Calculated properties

formula & system & theory & remark & summed infrared intensity of their stretches (after the step, field normal to the surface) [km/mol] \\
\hline
α-cristobalite SiO2(101) with 4.9 single silanols per nm² & those unreacted O-H bonds that were held in place (5 per cell) around the step O-H* + SiH3(NiPr2) → O-SiH3* + HNiPr2, 1.6 nm² cell & finite-field PBEsol & not checked against measurements; another conformer than in r2SCAN+rVV10; the product may have lower forms; each bond is taken as a local mode & 38 \\
(110)-oriented silicon with hydrogen surface termination outside the reaction site & those unreacted Si-H bonds that were held in place (9 per cell) around the step SiH3CH3(g) → SiH2CH3* + H* (at two bonded surface atoms (bare Si and bare Si)), lateral cell size 1.3 nm² & finite-field PBEsol & not checked against measurements; the product may have lower forms; each bond is taken as a local mode & 56 \\